hexagonal ordered Hf0.25Zr0.5Ti0.25N in P-6m2 by PBEsol (remark: without LO-TO splitting) -> ω_max(Γ) 667 cm-1
orthorhombic MgInBi in Pnma by PBEsol (remark: without LO-TO splitting) -> ω_max(Γ) 194 cm-1
Mg2YNi in Cmcm by SevenNet-l3i5 (machine-learned potential) (remark: without LO-TO splitting) -> ω_max(Γ) 235 cm-1
trigonal Ca2PbBr6 in P-31m by PET-OMat-S+D3(BJ) (machine-learned potential) (remark: without LO-TO splitting) -> ω_max(Γ) 204 cm-1
hexagonal Mg6La2Ge3 in P-62m by PBEsol (remark: without LO-TO splitting) -> ω_max(Γ) 314 cm-1
RbVCl6 in C2/m by PET-OMat-S (machine-learned potential) (remark: doubtful: it relaxed to a cell whose proportions differ from the given one's by over 8%; without LO-TO splitting) -> ω_max(Γ) 341 cm-1
monoclinic Hf3Ta2Se10 in C2/m by rVV10 (remark: without LO-TO splitting) -> ω_max(Γ) 231 cm-1
orthorhombic Ta11Nb in Cmmm by SevenNet-l3i5 (machine-learned potential) (remark: without LO-TO splitting) -> ω_max(Γ) 164 cm-1
SrLa4Pt4 in I4/m by SevenNet-l3i5 (machine-learned potential) (remark: without LO-TO splitting) -> ω_max(Γ) 110 cm-1
tetragonal CoPt2Cu in P4/mmm by EAM (force field) (remark: without LO-TO splitting) -> ω_max(Γ) 245 cm-1
tetragonal CaNi4Si2 in P42/mnm by MACE-MPA-0 (machine-learned potential) (remark: without LO-TO splitting) -> ω_max(Γ) 333 cm-1
monoclinic V4W5 in C2/m by MACE-MPA-0 (machine-learned potential) (remark: without LO-TO splitting) -> ω_max(Γ) 277 cm-1